First-principles data

ZrSnS4 [P2/m] by r2SCAN+D3(BJ) → average distance from the S site to its 3 nearest neighbors 2.575 Å